First-principles data

formula & space group & case & theory & remark & result \\
\hline
intermetallic Ag$_{7}$Sn$_{2}$ & P-3m1 & - & PET-OMat-S (machine-learned potential) & - & elastic stiffness constant C$_{11}$ 111.6 GPa; elastic stiffness constant C$_{12}$ 63.62 GPa; elastic stiffness constant C$_{13}$ 50.57 GPa; elastic stiffness constant C$_{33}$ 126.5 GPa; elastic stiffness constant C$_{44}$ 9.65 GPa \\
intermetallic TaW$_{2}$Al & Fm-3m & - & PET-OMat-S (machine-learned potential) & - & elastic stiffness constant C$_{11}$ 204.6 GPa; elastic stiffness constant C$_{12}$ 206.2 GPa; elastic stiffness constant C$_{44}$ 112.1 GPa \\
VKCs₂I₆ & Fm-3m & - & MACE-MPA-0 (machine-learned potential) & - & elastic stiffness constant C$_{11}$ 18.74 GPa; elastic stiffness constant C$_{12}$ 3.40 GPa; elastic stiffness constant C$_{44}$ -4.91 GPa \\
intermetallic Au$_{2}$Al$_{3}$ & P-3m1 & - & PET-OMAD-S (machine-learned potential) & - & elastic stiffness constant C$_{11}$ 143.2 GPa; elastic stiffness constant C$_{12}$ 106.9 GPa; elastic stiffness constant C$_{13}$ 69.57 GPa; elastic stiffness constant C$_{33}$ 129.1 GPa; elastic stiffness constant C$_{44}$ 2.59 GPa \\
LaInGeN$_{2}$O$_{2}$ & P3m1 & - & PBEsol & doubtful: the cell is unstable against strain in DFT & elastic stiffness constant C$_{11}$ 120.3 GPa; elastic stiffness constant C$_{12}$ 102.0 GPa; elastic stiffness constant C$_{13}$ 83.67 GPa; elastic stiffness constant C$_{33}$ 213.5 GPa; elastic stiffness constant C$_{44}$ -13.48 GPa \\
BaMg2LaMn & P4/mmm & - & SevenNet-l3i5 (machine-learned potential) & - & elastic stiffness constant C$_{11}$ 56.35 GPa; elastic stiffness constant C$_{12}$ 9.96 GPa; elastic stiffness constant C$_{13}$ 13.06 GPa; elastic stiffness constant C$_{33}$ 127.5 GPa; elastic stiffness constant C$_{44}$ -0.07 GPa \\
magnesium cobalt platinum boride (MgCoPt$_{2}$B) & P4/mmm & with the lattice vectors of MgCoNi$_{2}$B & r2SCAN & - & elastic stiffness constant C$_{11}$ 883.2 GPa; elastic stiffness constant C$_{12}$ 307.4 GPa; elastic stiffness constant C$_{44}$ 105.0 GPa; largest atomic spin magnetic moment 0.000 Bohr magnetons; ν (Hill average) 0.331; polycrystalline longitudinal sound velocity 6.083 km/s \\
hafnium zirconium niobium selenide (HfZr$_{2}$NbSe$_{8}$) & I4/mmm & - & MACE-MPA-0 (machine-learned potential) & - & elastic stiffness constant C$_{11}$ 110.8 GPa; elastic stiffness constant C$_{12}$ 61.87 GPa; elastic stiffness constant C$_{13}$ 62.74 GPa; elastic stiffness constant C$_{33}$ 110.7 GPa; elastic stiffness constant C$_{44}$ -1.31 GPa \\
MoRhCoCu & F-43m & - & MACE-MPA-0 (machine-learned potential) & not the ground state & elastic stiffness constant C$_{11}$ 178.2 GPa; elastic stiffness constant C$_{12}$ 244.2 GPa; elastic stiffness constant C$_{44}$ 115.2 GPa \\
ScCrO4 & I41/amd & started as I41/amd & MACE-MPA-0 (machine-learned potential) & - & elastic stiffness constant C$_{11}$ 102.4 GPa; elastic stiffness constant C$_{12}$ 181.2 GPa; elastic stiffness constant C$_{13}$ 98.26 GPa; elastic stiffness constant C$_{33}$ 281.7 GPa; elastic stiffness constant C$_{44}$ 6.22 GPa \\
Cu6Ga & R-3m & - & MACE-MPA-0 (machine-learned potential) & - & elastic stiffness constant C$_{11}$ 215.0 GPa; elastic stiffness constant C$_{12}$ 99.18 GPa; elastic stiffness constant C$_{13}$ 64.57 GPa; elastic stiffness constant C$_{33}$ 247.2 GPa; elastic stiffness constant C$_{44}$ 26.24 GPa \\
palladium tin fluoride (PdSnF$_{6}$) & R-3m & - & PBEsol & doubtful: the cell is unstable against strain in DFT & elastic stiffness constant C$_{11}$ 44.95 GPa; elastic stiffness constant C$_{12}$ 80.66 GPa; elastic stiffness constant C$_{13}$ 54.15 GPa; elastic stiffness constant C$_{33}$ 150.3 GPa; elastic stiffness constant C$_{44}$ 22.84 GPa \\
lead mercury telluride (Pb$_{3}$HgTe$_{4}$) & R-3m & - & PET-MAD-S 1.6 (machine-learned potential) & doubtful: the cell is unstable against strain in DFT & elastic stiffness constant C$_{11}$ 47.69 GPa; elastic stiffness constant C$_{12}$ 40.49 GPa; elastic stiffness constant C$_{13}$ 32.10 GPa; elastic stiffness constant C$_{33}$ 57.63 GPa; elastic stiffness constant C$_{44}$ 4.33 GPa \\
Pd2Ge & P63/mmc & - & r2SCAN & doubtful: the cell is unstable against strain in DFT & elastic stiffness constant C$_{11}$ 208.1 GPa; elastic stiffness constant C$_{12}$ 219.4 GPa; elastic stiffness constant C$_{13}$ 127.8 GPa; elastic stiffness constant C$_{33}$ 190.3 GPa; elastic stiffness constant C$_{44}$ 35.76 GPa \\
cesium indium tin fluoride (CsInSnF$_{6}$) & P312 & - & SevenNet-l3i5 (machine-learned potential) & - & elastic stiffness constant C$_{11}$ 24.64 GPa; elastic stiffness constant C$_{12}$ 39.61 GPa; elastic stiffness constant C$_{13}$ 11.63 GPa; elastic stiffness constant C$_{33}$ 12.79 GPa; elastic stiffness constant C$_{44}$ 5.35 GPa \\
intermetallic Nb$_{6}$MnMg & Pm-3 & - & HSE06 & - & elastic stiffness constant C$_{11}$ 320.3 GPa; elastic stiffness constant C$_{12}$ 106.0 GPa; elastic stiffness constant C$_{44}$ -32.50 GPa \\